transition-state theory on r²SCAN+rVV10 run on Si28B6P4O75 model of BPSG with three B and two P for every 14 Si, reaction Si-O + H2S → Si-SH + H-O of one molecule with one Si-O bond, a single typical 1.62 Å bond between the attacked Si (bound to 4 O) and the leaving O (bound to 2 Si, bond angle 136°) (remark: not checked against measurements; the glass is a bond-switching model; no tunnelling or back reaction) finished: log10 of the prefactor in s⁻¹ (including the zero-point term, 25 °C) = 13.8, log10 of the rate constant in s⁻¹ (once the molecule is beside the bond, 400 °C) = -0.2, log10 of the rate per bond in s⁻¹ (in equilibrium with the gas at 1 bar, 400 °C) = -12.7, log10 of the prefactor in s⁻¹ (including the zero-point term, 400 °C) = 12.9, log10 of the rate constant in s⁻¹ (once the molecule is beside the bond, 900 °C) = 5.1, log10 of the rate per bond in s⁻¹ (in equilibrium with the gas at 1 bar, 900 °C) = -5.3
transition-state theory on r²SCAN+rVV10 run on borosilicate glass with four B to 15 Si (modelled as Si30B8O72), reaction Si-O + HCl → Si-Cl + H-O of one molecule with one Si-O bond, at one 1.62 Å bond picked as typical, with the attacked Si bonded to 4 O, and the leaving O to 2 Si at an angle of 151° to the bond (remark: not checked against measurements; the glass is a bond-switching model; rough, as the saddle's unstable mode wasn't resolved; no tunnelling or back reaction) finished: log10 of the prefactor in s⁻¹ (including the zero-point term, 900 °C) = 10.9
transition-state theory on r²SCAN+rVV10 run on organosilicate glass (SiCOH) with one methyl group to three Si (modelled as Si30C10O55H30), reaction Si-CH3 + HBr → Si-Br + CH4 of one molecule with one Si-CH3 bond, at one 1.83 Å bond picked as typical, with the attacked Si bonded to 3 O and 1 C, and the leaving C to 3 H and 1 Si at angles of 110°, 111° and 111° to the bond (remark: not checked against measurements; the glass is a bond-switching model; no tunnelling or back reaction) finished: log10 of the prefactor in s⁻¹ (including the zero-point term, 900 °C) = 12.6
transition-state theory on r²SCAN+rVV10 run on amorphous GeS2, reaction S-S + H2O → S-OH + H-S of one molecule with one S-S bond, at one 2.05 Å bond picked for a low product, with the attacked S bonded to 2 S, and the leaving S to 1 S and 1 Ge at an angle of 98° to the bond (remark: not checked against measurements; a learned potential made the glass; no tunnelling or back reaction) finished: log10 of the prefactor in s⁻¹ (including the zero-point term, 25 °C) = 12.3, log10 of the rate constant in s⁻¹ (once the molecule is beside the bond, 400 °C) = -5.5, log10 of the rate per bond in s⁻¹ (in equilibrium with the gas at 1 bar, 400 °C) = -8.9, log10 of the prefactor in s⁻¹ (including the zero-point term, 400 °C) = 11.3, log10 of the rate constant in s⁻¹ (once the molecule is beside the bond, 900 °C) = 1.3, log10 of the rate per bond in s⁻¹ (in equilibrium with the gas at 1 bar, 900 °C) = -3.0